Calculations on a neutral N vacancy (next to 3 Al and 1 In) in In2AlN3 (space group P3m1) (24-atom cell) with LAK (remark: doubtful: the moment doesn't fit the electron count, so bands are partly filled on this k-mesh) yield a net spin magnetization integrated over the cell of 0.754 Bohr magnetons and a largest single-site spin moment (m_max) of 0.045 Bohr magnetons.
Calculations on C2 Si1 Zr1 (space group P63mc) with GGA-PBE yield an electron effective mass of 0.46 mₑ.
Calculations on a 2D sheet of Cr2 Se2 Te4 V1 (space group C2/m) (2 layers) with rVV10 yield a vacuum work function of 5.19 eV.
Calculations on ordered W0.5Mo0.5O3 (space group P4mm) with GGA-PBE yield a calculated maximum gap around the Fermi energy of 0.200 eV and a calculated gap between the highest occupied and lowest unoccupied levels of 0.200 eV.